Simulation summary

antifluorite dimagnesium stannide(111) surface (space group Fm-3m), 7.8 Å film; optB88-vdW; surface energy per unit area: 0.6 J/m²
Ni3Zn2Sn2 (space group C2/m); GGA-PBEsol; lowest zone-center optical phonon frequency (negative if imaginary): 79.61 cm⁻¹
Pb2STe(010) surface (space group C2/m), 4.4 Å film; GGA-PBEsol; E_vac − E_CBM: 3.3 eV
WAs (space group P63mc), (10-10) surface, 5.2 Å film; DFT-LDA (remark: doubtful: it includes the strain energy of another functional's geometry); surface energy per unit area: 0.9 J/m²
FeNi3, slab cut parallel to the (111) plane, about 8 Å thick, with Pt for the outermost Ni; GGA-PBE; net magnetic moment μ: 1.1 μ_B/atom
PdFeSi4(11-20) surface (space group R-3m), 5.6 Å film; DFT-LDA; density of states within about 0.2 eV of the Fermi energy: 0.435 states/eV per atom
CsNC(010) surface (space group Amm2), 8.6 Å film; r2SCAN+D4; E_vac − E_CBM: 1.0 eV
W6Ta (space group Fmmm); GFN1-xTB (tight binding); mean atomic volume: 17 Å3/atom
La3In (space group Fm-3m); RPBE (remark: doubtful: the cell is unstable against strain in DFT); stiffness matrix element C11: 23.86 GPa; stiffness matrix element C12: 38.74 GPa; stiffness matrix element C44: 24.63 GPa
Cd2SSe (space group P-4m2), Mn substituting for Cd, 25% Mn; GGA-PBE; total spin magnetic moment of the cell: 5 μB; maximum site-projected spin moment: 4.092 μB
OsBeMn2Ti4 (space group P4/mmm); GGA-PBE (remark: doubtful); density of states within about 0.4 eV of the Fermi energy: 0.822 states/eV per atom
Na6Cl5Br (space group C2/m), neutral Cl-site vacancy (V_Cl) (site 1 of 3), 36-atom cell, from the pure elements; RPBE (remark: doubtful: it includes the strain energy of another functional's geometry); formation energy E_f: 4.3 eV